Task: estimate the r²SCAN+rVV10 result for a slab model of the orthorhombic Pca21 ZrO2 (011) surface (free-standing, 8 cation layers) (polar axis c, 1×2 cell, with 3 × (OH⁻ added on the positive face and H⁺ added on the negative face) per 76 Å² cell) (remark: not checked against measurements; it may have no barrier to the lower form; only metastable).
Answer: average M–(μ_2-OH) bond length at the P+ surface 2.21 Å and mean Bader charge of μ_2-OH on the face at the positive end of the polarization -0.72 e

Task: estimate the r²SCAN+rVV10 result for an unsupported (-111) nanosheet comprising 5 cationic layers of m-Hf0.5Zr0.5O2 (P21/c) (Hf and Zr in alternate planes, with 6 H2O taken up on each face per 44 Å² cell) (remark: not checked against measurements; some molecules are loosely bound and turn easily; sensitive to the arrangement of H).
Answer: mean d(cation–OH) for OH bonded to 2 cations on the face with higher E_vac 2.21 Å, average Bader charge q(OH) at sites with 2 nearest-neighbour cations on the face of higher vacuum level -0.70 e, mean Bader charge of H2O bound to no cations (at the face with the higher vacuum level) -0.01 e, average bond length of H2O bonded to 1 cation on the surface with the higher vacuum level 2.30 Å and average Bader charge of H2O bonded to 1 cation on the surface with the higher vacuum level 0.00 e

Task: estimate the r²SCAN+rVV10 result for a freestanding (100) film of cubic-phase CeO2 (fluorite, space group Fm-3m) with a thickness of 6 cation layers (with 1 NH3 taken up on each face per 29 Å² cell) (remark: not checked against measurements).
Answer: mean bond distance from surface OH to its 2 neighbouring cations 2.40 Å and average Bader charge of surface OH bonded to 2 cations -0.66 e

Q: What does r²SCAN+rVV10 give for an isolated slab of 6 cation layers cleaved from bulk rutile TiO2 (P42/mnm) along the (101) plane (2×1 cell, with 5 H2O taken up on each face per 50 Å² cell) (remark: not checked against measurements; some molecules are loosely bound and turn easily; sensitive to the arrangement of H)?
A: The mean bond distance of OH bridging 2 cations on the side with the lower vacuum level is 2.02 Å, the average Bader charge of OH bridging 2 cations on the termination with the lower vacuum level is -0.62 e, the mean Bader charge of H2O bound to no cations (at the face with the lower vacuum level) is 0.02 e, the average bond length d of H2O with 1 cation neighbor on the lower-vacuum-level side is 2.18 Å and the average Bader charge q(H2O) at sites with 1 nearest-neighbour cation on the face of lower vacuum level is 0.02 e.